Computed values

crystal & symmetry & case & method & result \\
\hline
rhombohedral Ca2SeTe & No. 166 & biaxial ε∥ = -2%, (10-10) plane & DFT-PBE & energy difference ΔE with respect to the unstrained lattice 6.492 meV/atom; direction-averaged in-plane stress σip (positive for tension) -1.770 GPa \\
Bi3SbSTe5 & P1 & +2.25% shear strain between [010] and [100] & GLLB-SC & theoretical minimum direct band gap 0.682 eV \\
trigonal TlKBr2 & No. 164 & - & DFT (LDA) & elastic modulus C13 19.65 GPa; elastic modulus C33 36.76 GPa; elastic modulus C44 16.18 GPa \\
rhombohedral HfLi8O6 & No. 148 & - & DFT-PBEsol & theoretical minimum direct band gap 5.671 eV \\